Computed values

surface-bound C6H6 on silicon-terminated Mo5Si3(110) was studied in rev-vdW-DF2 (remark: this method missed its lab check), where its adsorption energy (negative values indicate binding) equals -0.53 eV and its ΔE_f [CH4(g)/H2(g) reference] equals 5.83 eV. In(CH3)3* on clean GaN(10-10) (intact molecule, surface coverage 1.01 nm^-2) was studied in RPBE-D3//r²SCAN+rVV10 (remark: not checked against measurements; at best metastable, as a reacted form is lower in r2SCAN+rVV10), where its E_ads (negative for stable adsorption) equals -1.38 eV. SiCl4/fluorinated w-ZnO(10-10) (11.9 F nm⁻²) (intact molecule, surface coverage 0.75 nm^-2) was studied in RPBE-D3//r²SCAN+rVV10 (remark: not checked against measurements; the surface is metastable, as it has a lower form; at best metastable, as a reacted form is lower in r2SCAN+rVV10), where its E_ads (negative for stable adsorption) equals -0.36 eV. N/Ti-terminated TiN(100) with adsorbed CO2 was studied in r²SCAN+rVV10//rev-vdW-DF2 (remark: the same calculation in rev-vdW-DF2 missed its lab check), where its adsorption energy (negative values indicate binding) equals -1.15 eV and its energy of formation from H2O(g), CH4(g) and H2(g) equals 1.18 eV. Cu(acac)2 adsorbed on Al-terminated θ-CuAl2(001) (acac: acetylacetonate) was studied in rev-vdW-DF2 (remark: this method missed its lab check; a bond is so stretched that an adsorbate may be little more than its pieces), where its adsorption energy (negative values indicate binding) equals -4.42 eV and its formation energy relative to Cu(s), CH4(g), H2O(g) and H2(g) equals 7.44 eV. NO adsorbed on the bare (111) facet of Rh (intact molecule, surface coverage 1.01 nm^-2) was studied in r²SCAN+rVV10 (remark: this method missed its lab check), where its E_ads (negative for stable adsorption) equals -2.69 eV. GaEt3 adsorbed on Ir(111), with a quarter layer of O in fcc hollows (2×2) (coverage 0.98 per nm², intact) was studied in rev-vdW-DF2 (remark: not checked against measurements; at best metastable, as a reacted form is lower in r2SCAN+rVV10), where its E_ads (negative for stable adsorption) equals -1.50 eV. Within RPBE//rev-vdW-DF2, Al/Ni-terminated NiAl(110) with adsorbed CH3CH(CH3)NCH2 (remark: the same calculation in rev-vdW-DF2 missed its lab check) is found to have an adsorption energy (negative values indicate binding) of 0.00 eV and an energy of formation from CH4(g), NH3(g) and H2(g) of 4.74 eV. N2H4 adsorbed on hydroxylated monoclinic HfO2(-111), with 2.3 terminal OH and 2.3 bridging OH per nm² (coverage 0.76 per nm², intact) was studied in rev-vdW-DF2//r²SCAN+rVV10 (remark: not checked against measurements), where its E_ads (negative for stable adsorption) equals -1.59 eV. Within r²SCAN+rVV10, C2F6 adsorbed on bare Cu(111) (coverage 1.14 per nm², intact) (remark: this method missed its lab check) is found to have an E_ads (negative for stable adsorption) of -0.27 eV. AlMe3 adsorbed on bare zinc-blende ZnS(110) (coverage 0.82 per nm², intact) was studied in HSE06-D3//r²SCAN+rVV10 (remark: the same calculation in r2SCAN+rVV10 missed its lab check; counts from the monomer, though the vapour can be largely dimers), where its E_ads (negative for stable adsorption) equals -1.30 eV. Within HSE06-D3//r²SCAN+rVV10, SiMe2(NMe2)2 adsorbed on bare bixbyite Y2O3(111) (intact molecule, surface coverage 0.52 nm^-2) (remark: not checked against measurements) is found to have an E_ads (negative for stable adsorption) of -1.78 eV. Within rev-vdW-DF2//r²SCAN+rVV10, AlCl3 adsorption on Si(100)-2×1 with a single Br on each atom of every dimer (intact molecule, surface coverage 0.85 nm^-2) (remark: not checked against measurements; counts from the monomer, though the vapour can be largely dimers) is found to have an E_ads (negative for stable adsorption) of -0.46 eV. cyclo[CH(SiCl3)CHCHCHCH] adsorbed on Si-terminated NiSi2(111) was studied in RPBE//rev-vdW-DF2 (remark: the same calculation in rev-vdW-DF2 missed its lab check), where its adsorption energy (negative values indicate binding) equals -0.18 eV and its formation energy w.r.t. HCl(g) + SiH4(g) + CH4(g) + H2(g) equals 4.33 eV. Ga2Cl6 adsorbed on α-cristobalite SiO2(101) with 4.9 single silanols per nm² (coverage 0.61 per nm², intact) was studied in RPBE-D3//r²SCAN+rVV10 (remark: the same calculation in r2SCAN+rVV10 missed its lab check; partly dissociated, with a bond stretched by over 18%), where its E_ads (negative for stable adsorption) equals -0.90 eV. Within ωB97M-V//r²SCAN+rVV10, TiCl4 adsorbate on a clean TiO2(101) substrate (anatase phase) (intact molecule, surface coverage 0.86 nm^-2) (remark: not checked against measurements) is found to have an E_ads (negative for stable adsorption) of -1.74 eV. Within rev-vdW-DF2, NEt3 adsorbed on Mo(110), with half a layer of O in threefold hollows (2×1) (intact molecule, surface coverage 0.89 nm^-2) (remark: not checked against measurements) is found to have an E_ads (negative for stable adsorption) of -0.79 eV. the H2O adsorption complex on an isolated two-dimensional MoS2 single layer (intact molecule, surface coverage 0.72 nm^-2) was studied in ωB97M-V//r²SCAN+rVV10 (remark: not checked against measurements), where its E_ads (negative for stable adsorption) equals -0.14 eV. Within RPBE-D3//r²SCAN+rVV10, Ti(OiPr)4 adsorbed on bare Ge(100), with buckled dimers (p(2×2)) (intact molecule, surface coverage 0.39 nm^-2) (remark: the same calculation in r2SCAN+rVV10 missed its lab check) is found to have an E_ads (negative for stable adsorption) of -1.37 eV. Ta(NtBu)(NEt2)3 adsorbed on amorphous Si3N4 with 4.3 NH2 and 4.3 NH per nm² (intact molecule, surface coverage 0.43 nm^-2) was studied in r²SCAN+rVV10 (remark: not checked against measurements; one small patch, and a learned potential made the glass; the surface is metastable, as it has a lower form), where its E_ads (negative for stable adsorption) equals -1.22 eV. ZrCl4 adsorbed on the bare (110) facet of W (intact molecule, surface coverage 0.88 nm^-2) was studied in rev-vdW-DF2 (remark: the same calculation in r2SCAN+rVV10 missed its lab check; partly dissociated, with a bond stretched by over 18%), where its E_ads (negative for stable adsorption) equals -3.08 eV. Within rev-vdW-DF2, the enol tautomer of acetylacetone adsorbed on bare Al(111) (intact molecule, surface coverage 0.91 nm^-2) (remark: the same calculation in r2SCAN+rVV10 missed its lab check) is found to have an E_ads (negative for stable adsorption) of -1.14 eV. Within RPBE-D3//r²SCAN+rVV10, EtOH adsorbed on fluorinated β-Ga2O3(010), with 2.9 terminal F and 8.7 bridging F per nm² (intact molecule, surface coverage 0.73 nm^-2) (remark: not checked against measurements; the surface is metastable, as it has a lower form) is found to have an E_ads (negative for stable adsorption) of -1.47 eV. SiH2 on H-precovered Ru(0001) at one monolayer, H in fcc hollows (intact molecule, surface coverage 0.99 nm^-2) was studied in vdW-DF2 (remark: not checked against measurements; a bond of the surface opens), where its E_ads (negative for stable adsorption) equals -2.36 eV.